First-principles data

| Compound | Space group | System | Method | m_e* [m_0] |
|---|---|---|---|---|
| Ca2ScBiO6 | Fm-3m | - | AK13 | 0.51 |
| ordered In₀.₅Ga₀.₅S₀.₅Se₀.₅ | - | sheet | WC | 0.30 |
| Ag₂CuPO₄ | P1, no. 1 | -0.8% uniaxial strain along [001] | LAK | 0.86 |
| Ca2Ta2O7 | Fd-3m | +1% biaxial strain in the (001) plane | r2SCAN | 0.71 |
| Pb₃Y₂MoO₉ | P3̄m1, no. 164 | - | PBEsol | 0.60 |
| ordered HgSn₀.₅Si₀.₅P₂ | I4̄, no. 82 | - | MS2 | 0.07 |
| CH₄N₂O | P2₁2₁2, no. 18 | at 2 GPa | HSE06+D3(BJ) | 1.81 |
| C₂₂F₁₄ (tetradecafluoropentacene) | P2₁/c, no. 14 | -1% biaxial strain in the (010) plane | LDA | 3.21 |